{"compound": "melt-quenched amorphous germanium-arsenic-selenium (30 at.% Ge, 39 at.% As and 31 at.% Se)", "method": "r2SCAN+rVV10", "remark": "a learned potential made the glass; its conductivities tend to be high", "amorphous limit of thermal conductivity (Cahill–Pohl) at 300 K [W m-1 K-1]": 0.36, "high-T Cahill-Watson-Pohl minimum thermal conductivity [W m-1 K-1]": 0.37, "longitudinal elastic wave speed [km/s]": 2.83, "shear-wave velocity VS [km/s]": 1.56}
{"compound": "melt-quenched amorphous SiC₆.₁₄₃ (2.737 g/cm3)", "method": "r2SCAN+rVV10", "remark": "a learned potential made the glass", "amorphous limit of thermal conductivity (Cahill–Pohl) at 300 K [W m-1 K-1]": 1.8, "high-T Cahill-Watson-Pohl minimum thermal conductivity [W m-1 K-1]": 3.4, "longitudinal elastic wave speed [km/s]": 11.9, "shear-wave velocity VS [km/s]": 6.80}